Ir in place of one Si atom 1.4 Å below the Si-terminated MnP-type RhSi(011) surface, axes b < a < c by rev-vdW-DF2 => Ir height above the topmost atoms of the clean surface -1.40 Å, Ir off-centering distance 0.34 Å, Ir–Si nearest-neighbour distance 2.34 Å, Ir–Rh nearest-neighbour distance 2.52 Å, q_Bader(Ir) -0.55 e, largest shift in a host atom's position 0.48 Å
single Ir_Si defect 4.6 Å beneath the Si-terminated NiSi2(111) surface by rev-vdW-DF2 => Ir height above the topmost atoms of the clean surface -4.62 Å, Ir off-centering distance 0.01 Å, Ir–Ni nearest-neighbour distance 2.52 Å, Ir–Si nearest-neighbour distance 2.53 Å, q_Bader(Ir) -0.93 e, largest shift in a host atom's position 0.31 Å